First-principles data

[LC-ωPBE-D3(BJ)/SMD//B3LYP-D4] aqueous-phase Si–N bond scission by HF + H3O⁺ in the SiBN model cluster Si(OH)3-NHBH2, associative reaction path, 1 M etchant as a preformed complex, 3 added explicit waters (remark: this method missed its lab check): G(product complex) − G(separated reactants) at 25 °C = -40.3 kJ/mol
[r2SCAN-D4/SMD//B3LYP-D4] H2SO4 attack on an In(OH)2(H2O)-OIn(OH)2(H2O) cluster representing In2O3 with In–O bond rupture in aqueous medium, reactants plus 3 explicit H2O, preformed etchant complex conc. 1 M, incoming group attaches to the metal first (remark: this method missed its lab check; includes the metal's uptake of water; the metal may hold too few waters; forms with a further bridge, which can be much lower, were left out): G(product complex) − G(separated reactants) at 25 °C = -110.8 kJ/mol
[r2SCAN-D4/SMD//B3LYP-D4] Ge-Si bond oxidation in an aqueous medium with HO2⁻ as the oxidant (SiGe represented by a Ge(GeH3)(SiH3)(OH)-SiH3 cluster), 3 additional explicit water molecules, 1 M etchant, stepwise oxidation (remark: this method missed its lab check): G(product complex) − G(separated reactants) at 25 °C = -442.9 kJ/mol
[DLPNO-CCSD(T)/CBS//B3LYP-D4 plus ωB97M-V/SMD solvation] the aqueous cleavage of the Si-Si bond of SiH2(OH)-SiH2OH (a cluster model of silicon) by OH⁻, 3 further explicit waters, etchant at 1 mol/L, associative path (remark: this method missed its lab check): G(product complex) − G(separated reactants) at 25 °C = -140.8 kJ/mol